Computed values

amorphous HfO2 with 6.7 OH per nm², then modified (added HF: 6.7 per nm²), recoil ejection of H2O from the surface, outward-normal kick to the whole H2O, not covalently bound to the surface, H topmost, 1.19 nm² surface cell at 0 K by r²SCAN+rVV10 on r²SCAN geometries (remark: not checked against measurements; a learned potential made the glass) → energy to remove a neutral H2O fragment to infinity without any relaxation 1.16 eV
amorphous In2O3 with one O atom replaced by F, O site, first-shell In at 2.12, 2.15, 2.17 and 2.47 Å in the undefected cell by r2SCAN meta-GGA (remark: a learned potential made the glass; not checked against measurements; one site in one model; includes a lasting rearrangement of the glass) → Fermi level, counted upwards from the conduction band minimum, at which the ion takes two electrons and parts into a neutral O vacancy and a distant ion (charge +1) 0.98 eV
InP (F-43m), ordered alloy with Mg on 1 of 8 In sites, neutral In7MgP8 cell of symmetry F-43m, in shear on (111) along [11-2], other stresses relaxed by r2SCAN meta-GGA → shear stress based on instantaneous area at a shear strain γ of 21% 3.06 GPa, shear stress based on instantaneous area at a shear strain γ of 24.5% 3.36 GPa, shear stress based on instantaneous area at a shear strain γ of 28% 3.61 GPa, shear stress based on instantaneous area at a shear strain γ of 31.5% 3.80 GPa, shear stress based on instantaneous area at a shear strain γ of 35% 3.94 GPa, shear stress based on instantaneous area at a shear strain γ of 36.8% 3.95 GPa
monoclinic Ga2O3, O self-interstitial (O_i), spin-polarized, total moment 0 μB at charge state 0 and 1 μB at charge state -1, not the lowest-energy structure but a metastable one at charge state 0 by HISS (remark: a lower electronic state was found; one charge is never the lowest (negative U); such values missed their lab check) → E(q = 0, Req of q = -1) − E(q = 0, Req of q = 0) 3.35 eV
surface reaction NiCl2_ad → NiCl_ad + Cl_ad on Si-terminated NiSi2(111) in the presence of 6.1 coadsorbed I per nm², in-plane cell area 1.15 nm² by harmonic transition-state theory on RPBE//rev-vdW-DF2 (remark: any barrier to entering the layer is left out; further bonds break past the saddle) → log₁₀ of the reaction probability per gas-surface collision at 300 °C, without blocking by the layer 0.0
β-Si3N4(0001) functionalized with 6.0 NH2 and 6.0 NH per square nanometer, reaction Ga-N-H* + AlMe3 → Ga-N-AlMe2* + CH4 (next cycle's ligand exchange; following N-H* + GaMe3 → N-GaMe2* + CH4 and then N-GaMe2* + NH3 → N-GaMe(NH2)* + CH4 and then N-GaMe(NH2)* + NH3 → N-Ga(NH2)2* + CH4; the grafted Ga is bonded to one N and one NH2 of the surface), in-plane supercell area of 1.50 nm² by transition-state theory on r²SCAN+rVV10 (remark: this method missed its lab check on barriers) → lg(r/s⁻¹) per vacant site for reaction from the gas phase at 400 °C and 1 Torr 3.0, log_10 k(100 °C) for barrier crossing by the adsorbed reactant (k in s⁻¹) -5.0, log_10 k(200 °C) for barrier crossing by the adsorbed reactant (k in s⁻¹) -1.0, log_10 k(300 °C) for barrier crossing by the adsorbed reactant (k in s⁻¹) 1.6, log_10 k(400 °C) for barrier crossing by the adsorbed reactant (k in s⁻¹) 3.4
quartz-type GeO2, pair made of Al replacing Ge and N replacing O (Al_Ge–N_O), charge +1, spin 1/2, about C1 symmetry, nucleus: Ge with 4 O at 1.71 to 1.77 Å, 4.21 Å from the atom with the most spin by PBEsol on HSE06 geometries → atomic spin population (Voronoi partitioning) 0.004 electrons
F-43m GaAs containing 3.4×10²⁰ cm⁻³ of Hf_Ga defects (1.56% of Ga sites), neutral dopants in a periodic supercell, undoped r2SCAN lattice parameters, without SOC by TASK on r²SCAN geometries (remark: not checked against measurements) → atom-projected weight of Hf at the conduction band edge EC 0.0 %, conduction band edge spin splitting (minority minus majority) 0.006 eV
GaSb, Cr replacing Ga (Cr_Ga), total magnetic moment 3 μB for q = 0 and 4 μB for q = -1 by r2SCAN meta-GGA (remark: may be a broken-symmetry spin state; such values missed their lab check) → E(q = 0, Req of q = -1) − E(q = 0, Req of q = 0) 0.07 eV, Huang–Rhys factor for lattice relaxation after the charge-state change -1 → 0, evaluated in charge state 0 7.4, effective vibrational quantum ħΩ at charge 0 along the generalized coordinate Q between charge states 0 and -1 8 meV, E(q = -1, Req of q = 0) − E(q = -1, Req of q = -1) 0.07 eV, Huang–Rhys factor for lattice relaxation after the charge-state change 0 → -1, evaluated in charge state -1 7.4, effective vibrational quantum ħΩ at charge -1 along the generalized coordinate Q between charge states 0 and -1 8 meV
Si vacancy with added 2 H near the interface of pseudomorphic Si0.5Ge0.5 on Si(001), 3.4 Å from interface 1 on the Si side by HSE06 hybrid DFT (remark: one site in one model; one charge is only metastable; this method missed its lab check) → ε(-1/-2) − E_VBM, Si0.5Ge0.5 0.79 eV
non-crystalline In–Ga–Zn oxide with [In]:[Ga]:[Zn] = 2:1:1, Zn atom (bonded to 6 O; 2.72 Å from the defect) at interstitial H (charge +1; as a hydroxyl; nearest metals Zn at 2.5 Å, In at 2.6 Å, Zn at 2.7 Å, Ga at 2.9 Å and Zn at 2.9 Å) by r2SCAN meta-GGA (remark: not checked against measurements; a learned potential made the glass; includes a lasting rearrangement of the glass; without the cell's charged background, about 0.2 eV higher per unit of positive charge; with the core hole its sign may differ) → initial-state chemical shift of the Zn 1s binding energy from its mean in the defect-free film -0.28 eV, initial-state Zn 1s core-level shift (CLS) from the same atom's binding energy in the pristine structure 0.11 eV
germanium replacing one tantalum atom 3.7 Å below the nitrogen-terminated (10-11) face of ε-phase TaN by rev-vdW-DF2 (remark: metastable, as a structure with a displaced host atom lies lower) → Ge–Ta nearest-neighbour distance 2.90 Å
Ni2Al3 (P-3m1), phosphorus trapped by the aluminum vacancy, energetically most favorable Al site by r²SCAN+rVV10 on rescaled r²SCAN geometries (remark: not checked against measurements; includes the vacancy's move to another kind of site) → common logarithm of the vacancy content per matrix atom that puts half of the P in P–vacancy complexes at 100 °C -50.0, common logarithm of the vacancy content per matrix atom that puts half of the P in P–vacancy complexes at 400 °C -28.0, common logarithm of the vacancy content per matrix atom that puts half of the P in P–vacancy complexes at 800 °C -17.7
clean GaAs(110), reaction PH3(g) → PH2* + H* (dissociative adsorption; PH2 goes to the Ga atom and H to the P atom) at two bonded surface atoms (bare Ga and bare P), 1.35 nm² cell by r²SCAN+rVV10 → d(P-Ga) of the new bond, product 2.33 Å, d(H-P) of the new bond, product 1.42 Å
indium gallium oxide (amorphous, 2 In per 1 Ga), O atom (neighbours Ga at 1.88 Å (which has 4 O), In at 2.13 Å (5 O), In at 2.23 Å (5 O), In at 2.53 Å (6 O); 1.82 Å from the defect) at an O vacancy (charge +2; the missing O was bonded to 1 In and 2 Ga; nearest metals Ga at 2.1 Å, Ga at 2.2 Å, In at 2.3 Å, Ga at 3.2 Å and In at 3.5 Å), broadened by 1 eV, energy scale aligned to the experimental peak of ZnO by LAK with a full core hole on r²SCAN geometries (remark: such values missed their lab check; a learned potential made the glass) → photon energy at which the O K-edge absorption cross section first reaches 0.25 Mb 531.95 eV, centre of gravity of the oxygen K-edge X-ray absorption spectrum over 528–548 eV 538.26 eV, E_peak (O K-edge XAS, peak 1 of 3) 533.8 eV, O K-edge NEXAFS peak energy (2nd peak out of 3) 537.8 eV, O K-edge XAS peak energy E_peak (3rd of 3) 542.5 eV
C diffusion along the coincidence interface of Mo(110) with N-terminated wurtzite AlN(000-1), 6:5 heterointerface supercell, azimuthal angle 19.5°, misfit strain of 1.4% and -0.6% accommodated in AlN by DFT (PBEsol) (remark: the same calculation in r2SCAN missed its lab check; an idealized interface; some host atoms leave their sites in the lowest form) → ΔE_seg (reference: most stable solute site in bulk Mo, negative = segregation favored) -1.05 eV
Ge, pair made of B at a substitutional site and S at a substitutional site (B_Ge–S_Ge), at the measured lattice, charge 0, spin 1/2, about Cs symmetry, nucleus: S with 1 B at 2.01 Å and 2 Ge at 2.46 Å, part of the defect, 2.96 Å from the atom with the most spin by PBEsol on HSE06 geometries → ³³S NQCC 15.0 MHz, atomic spin population (Voronoi partitioning) 0.083 electrons
rutile TiO2 (P42/mnm), vanadium (V, which isn't a vacancy) on Ti's site, charge 0, spin 1/2, about C2v symmetry, nucleus: O with 2 Ti at 1.89 Å and 1 V at 2.16 Å, 2.16 Å from the atom with the most spin by PBEsol on HSE06 geometries (remark: its structure isn't quite that of the measured centre) → ¹⁷O isotropic hyperfine coupling constant 0.54 MHz, electron–nuclear dipolar coupling constant T for ¹⁷O (A∥ = A_iso + 2T) -0.33 MHz, eQV_zz/h at the ¹⁷O nucleus -1.69 MHz, atomic spin population (Voronoi partitioning) -0.003 electrons
vapor-phase oxidative addition (OA) step Ru(CO)3 + PH3 → RuH(PH2)(CO)3 by PBE0-D3(BJ)//ωB97X-D3(BJ) (remark: the same calculation in ωB97M-V missed its lab check on transition metals' reaction enthalpies) → ΔH_rxn at 298 K -168.9 kJ/mol
reaction Rh(acac)(cod)* + O* → Rh(cyclo[CCH2CH2CHCHCH2CH2CH])(acac)* + OH* on Rh(211) precovered with 7.9 O per nm², 1.78 nm² cell, acac: acetylacetonate, cod: 1,5-cyclooctadiene by harmonic transition-state theory on optB88-vdW//rev-vdW-DF2 (remark: the same calculation in rev-vdW-DF2 missed its lab check on clean surfaces' barriers; the surface itself rearranges; the layer rearranges into a higher form than its reference, and a lower one may exist; the barrier may be too high, as the path starts above the reactants' lowest state; may be too fast, as any rise to the separated fragments isn't counted) → log10 of the forward rate constant in s⁻¹ at 200 °C, per site at unit coverages -10.2, log10 of the forward rate constant in s⁻¹ at 300 °C, per site at unit coverages -6.1, log10 of the forward rate constant in s⁻¹ at 400 °C, per site at unit coverages -3.3
amorphous In-Ga oxide (In:Ga = 1:1), Ga atom (with a share of the trapped electrons; neighbours O at 1.89, 1.91, 2.06 and 2.08 Å; nearest metal In at 2.75 Å; 1.75 Å from the defect) at an O vacancy (charge 0; the missing O was bonded to 1 In and 2 Ga; nearest metals In at 1.5 Å, Ga at 1.8 Å, Ga at 2.5 Å, Ga at 3.0 Å and Ga at 3.6 Å) by r2SCAN meta-GGA (remark: a learned potential made the glass) → defect-induced increase in the s-electron population of the atom's sphere 0.09
Al_Ga defect near the Al2O3-on-GaN(0001) interface, in GaN, 0.8 Å from interface 1 (GaN (0001), Ga face, against Al2O3), 3 N + 1 O neighbours by HISS (remark: one site in one model; shallow levels aren't counted) → lowest-energy charge state over the entire GaN bandgap 0.00 e
amorphous In-Ga oxide (In:Ga = 1:5), Ga atom (bonded to 5 O; 3.92 Å from the defect) at interstitial H (charge +1; as a hydroxyl; nearest metals Ga at 2.3 Å, Ga at 2.5 Å, Ga at 2.5 Å, Ga at 2.7 Å and Ga at 3.2 Å) by r2SCAN meta-GGA (remark: not checked against measurements; a learned potential made the glass; without the cell's charged background, about 0.2 eV higher per unit of positive charge; with the core hole its sign may differ) → initial-state chemical shift of the Ga 1s binding energy from its mean in the defect-free film -0.38 eV, initial-state Ga 1s core-level shift (CLS) from the same atom's binding energy in the pristine structure 0.11 eV
HfF4(100), ligand transfer F* + HCOOH → HCOO* + HF, which hands HCOO to a top Hf atom (originally bonded to 6 F), 1.52 nm² cell by r²SCAN+rVV10 (remark: the product has a lower form) → zero-point energy correction to the reaction energy, from separated reactants to separated products -0.04 eV
interfacial N dangling bond backed by three Ga, with F added, in Si3N4 on the polar faces of GaN, interface 2 (Si3N4 on N-polar GaN(000-1)), 1.1 Å into the GaN by HSE06 hybrid DFT (remark: one site in one model; the passivant doesn't stay bonded at the defect; the defect moves or rebonds away from this site; its depth differs with its charge; this method missed its lab check) → isotropic 14N hyperfine parameter at the most spin-polarized atom in charge state -1 35.0 MHz
AlN(000-1) covered with H, reaction NH2(g) + H* → NH3(g) (abstraction by a radical) at a surface N atom, H on three of every four top atoms, 1.00 nm² cell by transition-state theory on HSE06-D3(BJ)//r²SCAN+rVV10 (remark: r2SCAN+rVV10 missed its lab check on barriers; the barrier may be largely the molecule's release from another site) → lg(r/s⁻¹) per vacant site for reaction from the gas phase at 1100 °C and 1 Torr 3.5, lg(r/s⁻¹) per vacant site for reaction from the gas phase at 1350 °C and 1 Torr 3.7, lg(r/s⁻¹) per vacant site for reaction from the gas phase at 1600 °C and 1 Torr 3.8
Al(N(CH3)2)2(acac) adsorbed on Al/Cu-terminated η2-CuAl(001) (axes b < c < a), acac: acetylacetonate by r²SCAN+rVV10//rev-vdW-DF2 (remark: the same calculation in rev-vdW-DF2 missed its lab check on binding energies) → Gibbs free energy change on adsorption (harmonic) at 200 °C and 10 Pa -1.64 eV, Gibbs free energy change on adsorption (harmonic) at 300 °C and 10 Pa -1.28 eV, Gibbs free energy change on adsorption (harmonic) at 400 °C and 10 Pa -0.92 eV
adsorbate-free Ru(0001), band of the bend of CH bonded to two C and Ru (the 5th highest in wavenumber of 7 such; one mode per cell) at the reacting site after the step C5H5* → C5H4* + H* (earlier: Cp is adsorbed alone), in-plane cell area of 1.0 nm² by DFT (PBEsol) (remark: such values missed their lab check in r2SCAN+rVV10; the product may have lower forms) → ω_harm 840 cm-1
indium zinc oxide (amorphous, 5 In per 1 Zn), In atom (bonded to 6 O at 2.05 to 2.39 Å), pristine, quenched model 6 by r2SCAN meta-GGA (remark: such values missed their lab check, which had only other elements; a learned potential made the glass) → ¹¹⁵In nuclear quadrupole coupling constant (C_Q) -156 MHz, electric field gradient asymmetry parameter 0.11
gaseous PtCp2, name: bis(cyclopentadienyl)platinum by binary-encounter-Bethe (BEB) theory on G0W0 levels//ωB97X-D3(BJ) (remark: not checked against measurements) → total electron ionization cross section at 8 eV 0.336 Å², total electron ionization cross section at 10 eV 1.89 Å², total electron ionization cross section at 12 eV 4.09 Å², total electron ionization cross section at 15 eV 8.19 Å², total electron ionization cross section at 20 eV 15.2 Å², total electron ionization cross section at 30 eV 24.9 Å²
gaseous RuH(GeH3)(CO)4 by ωB97X-D3(BJ) → dipole moment 1.78 D
a single Nb adatom on Pt(111), unreacted with the surface by r²SCAN+rVV10 (remark: this method missed its lab check; the program warned about an electronic state) → adatom adsorption energy vs. free atom, sign chosen so that positive means bound 7.01 eV